{"compound": "AgTiF₆ (silver titanium fluoride)", "space_group": "C2, monoclinic", "method": "r2SCAN+U", "net moment [μB per atom]": 0.0}
{"compound": "K4LiBi11Fe12O38", "space_group": "F-43m", "method": "r2SCAN+rVV10", "net moment [μB per atom]": 0.0}
{"compound": "Fe₂BNS₂", "space_group": "Pma2, orthorhombic", "method": "PBEsol", "net moment [μB per atom]": 0.0}
{"compound": "Hf-Mn-Co-Ru compound HfMn₃Co₃Ru", "space_group": "R3̄m, rhombohedral", "method": "r2SCAN", "net moment [μB per atom]": 1.6}
{"compound": "V₄SiC₃", "space_group": "P6₃/mmc, hexagonal", "method": "r2SCAN", "net moment [μB per atom]": 0.0}
{"compound": "Ti₂TaVN₆ (titanium tantalum vanadium nitride)", "space_group": "R3, rhombohedral", "method": "r2SCAN", "net moment [μB per atom]": 0.0}
{"compound": "Ba₅Ti₂Tc₂O₁₃ (barium titanium technetium oxide)", "space_group": "Cmcm, orthorhombic", "method": "r2SCAN", "net moment [μB per atom]": 0.0}
{"compound": "Sr₂MgO₂(SO₄)", "space_group": "Cmme, orthorhombic", "method": "r2SCAN", "net moment [μB per atom]": 0.0}